At the PBEsol level, PbZrSr2O6 (space group I4/m, tetragonal) (on the lattice of Sr2ZrRuO6) shows a calculated band-gap energy of 3.03 eV.

According to r2SCAN, ZrGa2-type Al2Ti (+0.75% biaxial strain in the (100) plane) has a longest Al bond length in the first coordination shell of 2.907 Å and a relative change in the (100) interplanar spacing of -0.475 %.

According to HSE06, BaSrPb2Zn2N4 (space group Amm2) has a calculated band-gap energy of 0.96 eV.

At the PBEsol level, BiAu (space group P21/m, monoclinic) shows a Bi-site bond length averaged over the 6 nearest neighbours of 3.024 Å.

According to revPBE0, ZnAg2SiSTe3 (space group Cm, monoclinic) has a cell volume per atom of 28.2 Å^3/atom.

According to MACE-MPA-0 (machine-learned potential), W2RuPt (space group Pmmm) has an isotropic shear modulus μ (Hill approximation) of 152.5 GPa, a Young's modulus (Voigt–Reuss–Hill average) of 392.4 GPa, a Voigt-Reuss-Hill Poisson ratio ν_VRH of 0.286, an aggregate compressional wave velocity V_P of 5.327 km s⁻¹, a shear sound speed (polycrystalline) of 2.915 km s⁻¹ and a Θ_D (elastic) of 389.4 K.

According to TASK, Bi2SSe2 (space group C2/m) has an orientationally averaged effective hole mass (harmonic average) of 0.495 m_0.

At the r2SCAN level, Co2Ru2TiHfSc2 (space group P4mm, tetragonal) (+1.12% shear strain between [001] and [110]) shows a calculated band-gap energy of 0.00 eV.

According to optB88-vdW, AlFe6Ge (space group P-6m2, hexagonal) (no spin) has a calculated band-gap energy of 0.00 eV.

At the optB88-vdW level, IrN (space group F-43m, cubic) shows a cell volume per atom of 12.6 Å^3/atom.

At the revPBE0 level, ZrMgLiNaSe4 (space group P2/m, monoclinic) (-1.5% uniaxial strain along [100], other dimensions held) shows a calculated smallest direct gap of 1.996 eV.

According to HSE06, Sn5S2Se2Te (space group R3m, rhombohedral) has an E_form of -0.34 eV per atom.